vanadium diselenide (Cmcm, no. 63) | HSE06+D3(BJ) | largest spin moment on one atom: 1.345 μB
Li4OBrCl (Cmcm, no. 63) | DFT (LDA) | formation energy: -2.00 eV/atom
Y2PtAl(110) slab (P4/mmm, no. 123), 12.5 Å thick film | r2SCAN+D3(BJ)+SOC | density of states within about 0.2 eV of the Fermi level: 0.587 states/eV per atom
AgCr4MnSe8 (I-4m2, no. 119), Br-on-Se substitution (next to 3 Cr and 1 Mn), 1/16 substitution | DFT-r2SCAN | lattice constant a: 7.570 Å | lattice constant c: 10.71 Å | mean distance from the doped site to its 4 nearest neighbours: 2.709 Å | change in volume per atom: 1.267 %
Y3LuZn4P4O4 (Pm, no. 6) | DFT-r2SCAN | formation energy: -2.10 eV/atom
PtMn (P4/mmm) | DFT-r2SCAN (remark: doubtful: the run may have ended in a false, metastable or unconverged electronic or spin state) | density of states within about 0.4 eV of the Fermi level: 0.344 states/eV per atom
Ag2In2STe3 (C2, no. 5) | PET-OMat-S (machine-learned potential) | formation energy: -0.32 eV/atom
NbNi2(110) slab (Cmcm, no. 63), 7.7 Å thick film | optB86b-vdW | work function: 3.91 eV